Calculated properties

amorphous Al2O3 surface with F at an areal density of 7.2 atoms/nm², surface Al atom (bonded to 3 O and F, and to Cl of the adsorbate; 3.0 Å below the adsorbate-free surface's top heavy atom) beside reacted HfCl4 (split into Cl3Hf (on F and O) and Cl (on Al)), surface coverage 0.90 nm⁻² by r2SCAN on r2SCAN+rVV10 geometries (remark: one small patch, and a learned potential made the glass; the surface is metastable, as it has a lower form; other products may be lower) -> Bader effective charge of aluminum in the ground state 2.49 e, final-state partial charge on Al from Bader analysis, including the charge of the core hole 2.90 e
bare AlN(10-10) surface, surface Al atom (bonded to 3 N, and to N of the adsorbate; level with the adsorbate-free surface's top heavy atom) beside intact adsorbed HNMe2, surface coverage 1.08 nm⁻² by r2SCAN on r2SCAN+rVV10 geometries -> Bader effective charge of aluminum in the ground state 2.39 e, final-state partial charge on Al from Bader analysis, including the charge of the core hole 2.68 e
bare RuAl(110) surface, surface Al atom (bonded to 6 Ru and 4 Al, and to 2 C and Ru of the adsorbate; 0.1 Å below the adsorbate-free surface's top heavy atom) beside reacted tricarbonyl(2,3-dimethylbutadiene)ruthenium (split into C8H10O2Ru (on Al and Ru) and CO (on Ru)), surface coverage 1.00 nm⁻² by r2SCAN on r2SCAN+rVV10 geometries (remark: other products may be lower) -> Bader effective charge of aluminum in the ground state 2.05 e, final-state partial charge on Al from Bader analysis, including the charge of the core hole 0.74 e